First-principles data

orthorhombic Cu2PSe3 (Pnnm) by r²SCAN+rVV10 → net spin moment 0.00 μ_B/atom
monoclinic Pb15Zr16ReO48 (Cm) by r2SCAN (remark: the magnetic order is undecided) → net spin moment 0.01 μ_B/atom
cubic (NH4)7SbH4(TeBr6)4 (P-43m) by HSE06+D3 → net spin moment 0.00 μ_B/atom
PrIr3B2 (P6/mmm) by PBEsol (remark: 4f moments left out) → net spin moment 0.00 μ_B/atom